First-principles data

Formula  System  Method  Remark  Effective co-ordination number of potassium  Maximum displacement of potassium atoms from their ideal sites [Å]  Mean titanium–ligand distance [Å]  d_min of Ti bonds [Å]  Effective co-ordination number of titanium  Maximum displacement of titanium atoms from their ideal sites [Å]
(K, Ta) co-doped Ruddlesden-Popper Sr5Ti4O13 (1 K on Sr sites and 1 Ta on Ti sites per 2 formula units)  stress-free C2 structure, lowest-energy arrangement identified  r2SCAN+rVV10  not checked against measurements  8.8  0.10  1.947  1.837  5.8  0.19